Calculations on CrCdTlF6 [Imma] with r²SCAN+U yield a magnitude of the Cr spin magnetic moment with spin-orbit coupling of 2.39 Bohr magnetons. Calculations on MnMg3O4 [Cmmm] with r²SCAN+U yield a C11 of 328 GPa, a C12 of 107 GPa, a C13 of 64.5 GPa, a C22 of 285 GPa, a C23 of 102 GPa and a C33 of 320 GPa. Calculations on Al2Pt7Ba3 [R-3m] with r²SCAN yield a σ_abs/V for a small spherical nanoparticle in water at λ = 400–700 nm of 20 μm²/μm³ and a σ_abs/V for a small spherical nanoparticle in water at λ = 700–1350 nm of 5.3 μm²/μm³. Calculations on Al2Fe4C [I41/amd] with r²SCAN yield a volume per atom of 11.3 A^3/atom.